1. zinc blende beryllium selenide (space group No. 216), uniaxial strain ε = +2.4% along [110]: B3LYP computed band gap 3.97 eV; vs measured: unstrained BeSe (adamantine, F-43m): band gap 4.3 eV (300 K)
2. Hf2ZrCN2 (space group No. 164): RPBE computed band gap 0.00 eV
3. Zn2SeTe (space group P-4m2), +3% uniaxial strain along [001]: PBEsol+D3 computed band gap 0.88 eV; vs measured: unstrained ZnSe0.5Te0.5 (alloy, F-43m): band gap 2.12 eV
4. rutile SnO2 (space group P42/mnm), +2.25% biaxial strain in the (001) plane, other dimensions held: HSE06@PBE computed band gap 2.32 eV; vs measured: unstrained SnO2 (rutile, P42/mnm): band gap 3.59 eV